## Si-O scission by H3PO4(aq) in Si(OH)3-OHf(OH)3 (Hf silicate cluster), 3 added explicit waters, c(etchant) = 1 mol/L, along the associative path
ωB97M-V/C-PCM//B3LYP-D4 results
remark: this method missed its lab check; includes the metal's uptake of water; the metal may hold too few waters; forms with a further bridge, which can be much lower, were left out
ΔG of the reactant complex vs. separated reactants (25 °C): -96.4 kJ/mol
relative Gibbs energy of TS1 (Si-O bond forming and H transfer, 25 °C, separated reactants taken as zero): -48.7 kJ/mol
G(first intermediate, adduct) − G(separated reactants) at 25 °C: -44.7 kJ/mol
Gibbs energy ΔG of transition state 2 (transfer of hydrogen) relative to the infinitely separated reactants at 25 °C: -25.3 kJ/mol
Gibbs free energy of the second intermediate (adduct) relative to the separated reactants at 25 °C: -23.3 kJ/mol
Gibbs free energy of the third intermediate (adduct) relative to the separated reactants at 25 °C: -33.5 kJ/mol

## β-gallium sesquioxide, V_O–V_O pair, defect charge +1, S = 1/2, O positions (3 × Ga, d_avg = 1.91 Å) and (3 × Ga, d_avg = 1.87 Å), ~C1 point symmetry
r2SCAN on HSE06 geometries results
remark: this charge is never the stable one
sum of Ga atomic spin populations: 0.67 electrons
sum of O atomic spin populations: 0.33 electrons

## SiO2(101) surface (α-cristobalite) bearing 4.9 OH/nm² as single silanols, reaction O-Ga(NMe2)2* + H → O-Ga(NMe2)* + HNMe2 (ligand's removal by a hydrogen atom; following O-H* + Ga(NMe2)3 → O-Ga(NMe2)2* + HNMe2; the grafted Ga is bonded to one O and one OH of the surface), 1.63 nm² surface cell
RPBE//r2SCAN+rVV10 results
remark: not checked against measurements
adsorption energy before reaction (negative if bound): 0.10 eV
reaction energy ΔE, separated reactants → separated products: -1.58 eV
product-complex energy relative to the separated reactants (products adsorbed, not yet desorbed): -1.89 eV
desorption energy of the gaseous product: 0.31 eV

## wurtzite CdS (P6₃mc) containing 1.2×10²¹ cm⁻³ of Cl on the S site (6.25% substitution), ordered doping with neutral centers, lattice parameters constrained to undoped r2SCAN+rVV10 values, excluding spin-orbit coupling
TASK on r2SCAN geometries results
remark: not checked against measurements
electron Fermi energy referenced to the conduction band edge: 1.167 eV

## pristine Mo(110) slab, band of the symmetric Mo-Cl stretch of Cl bonded to three Mo (mixed with the symmetric W-Cl stretch of Cl bonded to Mo and W; one mode per cell) at the reacting site after the step WCl5 → WCl4* + Cl*, cell area 1.1 nm²
PBEsol results
remark: such values missed their lab check in r2SCAN+rVV10; the product may have lower forms
harmonic frequency: 303 cm^-1

## dissociation of adsorbed AlH3Cl into adsorbed AlH3 and Cl on the Al/Ru-terminated RuAl(110) surface
r2SCAN+rVV10//rev-vdW-DF2 results
remark: the same calculation in rev-vdW-DF2 missed its lab check; the saddle is mainly another motion than the bond's breaking; the slab's lower magnetic state isn't used
activation barrier relative to the adsorbed reactant: 0.33 eV

## substitutional Si on the C site near the SiO2/4H-SiC(1-100) interface, site coordinated to 4 Si in the 4H-SiC layer, at a distance of 1.0 Å from interface 2
r2SCAN results
remark: one site in one model; its rebonding leaves an atom further out short of a bond; the same calculation in HSE06 missed its lab check
U_eff (q = +1): 0.66 eV

## a single Ag adatom at an A step (with a square microfacet) of Al(111)
transition-state theory on RPBE with r2SCAN+rVV10's prefactor results
remark: the same calculation in r2SCAN+rVV10 missed its lab check on barriers
single-path hop rate of a step-attached adatom along the step foot at 25 °C: 3.7e+07 s⁻¹
single-path hop rate of a step-attached adatom along the step foot at 100 °C: 3.5e+08 s⁻¹
single-path hop rate of a step-attached adatom along the step foot at 250 °C: 4.7e+09 s⁻¹
single-path hop rate of a step-attached adatom along the step foot at 400 °C: 2e+10 s⁻¹

## SiMe3Cl adsorbed on GaN(10-10), with one NH2 on each top Ga and one H on each top N, associative (non-dissociative) adsorption at 1.01 nm⁻²
r2SCAN+rVV10 results
shortest nonbonded Cl···H distance between adsorbate Cl and surface H: 2.82 angstrom

## Al1 In1 P2 (space group P-4m2), O_P center
DD-RSH-CAM results
d_min(O–Al), q = +1: 1.76 angstrom
O displacement from the ideal lattice site, charge state +1: 0.54 angstrom
d_min(O–Al), q = -1: 1.72 angstrom
O displacement from the ideal lattice site, charge state -1: 0.98 angstrom

## titanium monosilicide (space group Pnma), vacancy-mediated migration of gold, on the Si site, paired with a V_Si, axes b < c < a
r2SCAN results
remark: not checked against measurements
Eb(solute–vacancy), with Eb > 0 for attraction: 0.10 eV

## pristine cobalt (0001) substrate, C atom (bonded to 2 H, O and C) of intact adsorbed BuOH, adsorption density 1.19 nm⁻²
r2SCAN on r2SCAN+rVV10 geometries results
Bader effective charge of carbon in the ground state: 0.44 e
QTAIM charge of C in the presence of the core hole, including the hole's charge: -0.63 e
ΔN_Bader of the adsorbate (core-hole state minus ground state, overestimates charge transfer): 0.41

## alpha-aluminum(III) oxide (space group R-3c), Hf_Al–C_O pair, defect charge 0, C1 point symmetry
HSE06 at r2SCAN's lattice results
mean separation of the defect's carbon atom from 2 neighbouring aluminum atoms: 1.916 angstrom

## Ag (space group Fm-3m), In-Ni pair (In on Ag's site and Ni on Ag's site), 108-site supercell
PBEsol on rescaled r2SCAN geometries results
remark: not checked against measurements; only an order of magnitude, with no vibrational entropy
base-10 logarithm of the mass-action constant for pair formation at 100 °C (dilute solution, concentrations per host atom): 2.4
base-10 logarithm of the mass-action constant for pair formation at 400 °C (dilute solution, concentrations per host atom): 1.9

## gaseous SbH2(NHtBu), name: (tert-butylamido)dihydridoantimony
PBE0-D3(BJ)//ωB97X-D3(BJ) results
remark: not checked against measurements; the ion is at best metastable
adiabatic ionization potential: 7.61 eV
adiabatic electron affinity (AEA): -0.22 eV
vertical detachment energy (VDE) of the anion: 0.95 eV

## pristine (110) facet of Nb, ordered monolayer of the phosphonic acid C8H19O3P (R-PO(OH)2 → RPO3H* + ½ H2, R = octyl)
BEEF-vdW on rev-vdW-DF2 geometries results
remark: not checked against measurements; a small difference, which magnifies errors
reaction energy per additional molecule as coverage goes from 3.72 to 4.34 nm⁻² (negative if favourable): -2.8 eV
reaction energy per additional molecule as coverage goes from 4.34 to 5.21 nm⁻² (negative if favourable): -1.6 eV

## N2O* decomposition to NO* + N* over Ir(111) in the presence of coadsorbed ethylcyclopentadienyl (EtCp) at 1.9 nm⁻², surface cell area 1.61 nm²
RPBE//rev-vdW-DF2 results
remark: not checked against measurements; the layer rearranges into a lower form than its reference
surface reaction energy ΔE, each adsorbate in its own cell: -0.82 eV

## interstitial Bi in p-OSG (SiCOH), CH3/Si = 2/3, charge +1, Fermi level at the gap centre, ⟨lowest-energy site⟩ averaged over the simulation cells
HSE06 on r2SCAN geometries results
remark: not checked against measurements; the glass is a bond-switching model
solution energy relative to a free bismuth atom: 0.51 eV

## a-InGaZnO (In:Ga:Zn = 3:1:2), Zn atom (bonded to 4 O; 3.68 Å from the defect) at interstitial H (charge +1; as a hydroxyl; nearest metals Zn at 2.4 Å, In at 2.5 Å, Zn at 2.7 Å, In at 2.8 Å and Ga at 2.8 Å)
LAK on r2SCAN geometries results
remark: such values missed their lab check; a learned potential made the glass
QCC C_Q for Zn-67: -15.7 MHz

## a-In-Zn-O (cation ratio In:Zn = 5:1), In atom (bonded to 5 O; to 6 O without the defect; 2.52 Å from the defect) at an O vacancy (charge +2; the missing O was bonded to 3 In and 1 Zn; nearest metals Zn at 2.1 Å, In at 2.4 Å, In at 2.5 Å, In at 2.6 Å and In at 3.1 Å)
r2SCAN results
remark: such values missed their lab check, which had only other elements; a learned potential made the glass
C_Q(¹¹⁵In): 247 MHz
electric field gradient asymmetry parameter: 0.76

## reaction Al(CH3CH(CH2)CH3)I* → Al(CH3CH(CH2)CH3)* + I* on Al/Cu-terminated θ-CuAl2(101)
RPBE//rev-vdW-DF2 results
remark: this method puts whole depositions too far uphill
surface reaction energy ΔE, each adsorbate in its own cell: -0.24 eV

## reaction CHCHCCH* → CHCCH* + CH* on Mo/Si-terminated tetragonal MoSi2(110)
rev-vdW-DF2 results
remark: not checked against measurements
surface reaction energy ΔE, each adsorbate in its own cell: -0.42 eV

## vanadium(III) nitride (space group P-6m2), vacancy-mediated migration of beryllium, N-site substitutional–vacancy pair, vacancy also on the N site
r2SCAN results
remark: not checked against measurements; a structure wasn't relaxed in its final electronic state
Eb(solute–vacancy), with Eb > 0 for attraction: 1.31 eV

## rutile MgF2 (space group P42/mnm), interstitial W
r2SCAN results
remark: this charge state isn't settled
Bader charge on W for defect charge state q = -1: -0.51 e

## niobium monophosphide (space group I41md), freestanding 0.67-nm-thick (100)-oriented thin film, 4 atomic layers thick, top surface covered by an ordered nitrogen overlayer at 2.6 atoms nm⁻²
PBEsol + non-self-consistent spin-orbit coupling on rescaled r2SCAN geometries results
remark: functionals differ widely on its moments
DOS at EF per conductor atom: 0.762 states/(eV atom)

## Nb(CH3)3Cl2* → Nb(CH2)(CH3)2Cl2* + H* step on Si-terminated NbSi2(10-12) at a CH3 precoverage of 6.5 nm⁻², surface cell area 1.53 nm²
r2SCAN+rVV10//rev-vdW-DF2 results
remark: the same calculation in rev-vdW-DF2 missed its lab check on clean surfaces' barriers; the barrier may be far too high, as the path may not begin at the reactant's lowest pose; the saddle has no imaginary mode on a rigid slab; the surface itself rearranges; the layer rearranges into a higher form than its reference, and a lower one may exist; may include a further rebuilding of the surface; it binds differently on the clean surface
difference in gas-referenced transition-state energy between the covered and clean surfaces (covered − clean): 1.77 eV

## reaction HCOOH* → HCO* + OH* on Ru(0001) precovered with 1.3 dmpd per nm², 1.59 nm² cell, dmpd: 2,4-dimethylpentadienyl
r2SCAN+rVV10//rev-vdW-DF2 results
remark: not checked against measurements; an adsorbed state may be short-lived
surface reaction energy ΔE, each adsorbate in its own cell: -0.60 eV

## P21/c monoclinic phase of HfO2 with La dopants at 6.25% of cation sites and charge-neutralizing O vacancies at 1.56% of sites, Hf30La2O63 SQS supercell, one configuration, matched to the polar phase's (111) plane at +1% biaxial strain, own lowest-energy orientation
r2SCAN+rVV10 results
remark: not checked against measurements
relative energy with respect to the ferroelectric Pca2_1 film: 32.4 meV per formula unit

## Cu2O (space group Pn-3m), Sc on Cu's site
HSE06 results
remark: a further charge may be stable
most positive stable charge: 2 e
lowest stable defect charge state: 0.00 e

## aqueous [Bi(H3SiO4)2(H2O)3]⁺, roughly square pyramidal, singlet, ligand bound by 2 O, protonated at O ×6; ligand, in any protonation state: silicate
B3LYP-D4/C-PCM with no outer waters results
highest ν_harm: 3817 cm^-1

## dissociation of adsorbed MoO2Cl2 into adsorbed MoO2Cl and Cl on the O-covered, Si-terminated Mo3Si(110) surface (11.8 O nm⁻²), surface cell area 1.35 nm²
RPBE//rev-vdW-DF2 results
remark: the layer has a lower arrangement that the search missed; the surface itself rearranges; the layer rearranges into a higher form than its reference, and a lower one may exist
difference in gas-referenced transition-state energy between the covered and clean surfaces (covered − clean): 2.33 eV

## HfO2 (space group Pca21), La on Hf's site next to Mg on Hf's site, charge 0, spin 1/2, about C1 symmetry, nucleus: O with 2 Hf at 2.11 to 2.17 Å and 1 Mg at 2.46 Å, with the most spin
HSE06 results
remark: the electron may be partly the host's own
¹⁷O HFC principal value Aii (lowest in magnitude): 74.5 MHz
¹⁷O HFC principal value Aii (second largest in magnitude): 76.1 MHz
principal component of A(¹⁷O) with the largest absolute value: -286 MHz
core spin-polarisation contribution to A_iso(¹⁷O): 103 MHz